DFT results

Calculations on SiBr4 (space group I-43m) (at 0.5 GPa) with r²SCAN yield a calculated band gap of 4.50 eV.
Calculations on LaLuAl2O6 (space group P-3m1) with HSE yield a calculated band gap of 5.02 eV.
With HSE, we obtain for Ti3Sn (space group Pm-3m) (-1.2% biaxial strain in the (110) plane) a calculated band gap of 0.00 eV.
With r²SCAN, we obtain for Ag₂Pd₂Sn₃ (space group Amm2, No. 38) a calculated band gap of 0.00 eV.
With HSE, we obtain for AsIn₃PSb (space group Pm, No. 6) (uniaxial strain ∥ [100]: -1.2%) a calculated band gap of 0.23 eV.
Calculations on Cu2AuGaSe4 (space group I-42m) with LDA yield a calculated band gap of 0.00 eV.
With PBEsol+SOC, we obtain for Al₂Hf₆O (space group P3̄m1, No. 164) (constrained to the Ti₆Al₂O lattice) a calculated band gap of 0.00 eV.
Calculations on MoNiTa₆W₄ (space group Imm2, No. 44) with HSE yield a calculated band gap of 0.00 eV.
Calculations on Cl₅Ge₂H (space group P2₁/c, No. 14) with LDA yield a calculated band gap of 3.61 eV.
With HSE, we obtain for In2Al4N5As (space group P3m1) a calculated band gap of 0.00 eV.
With HSE, we obtain for Mg₂PbSe₂Te (space group Immm, No. 71) (+2.25% [001] uniaxial strain, lateral dimensions fixed) a calculated band gap of 1.01 eV.
Calculations on C8H2I4O4 (space group C2/m) with HSEsol yield a calculated band gap of 3.33 eV.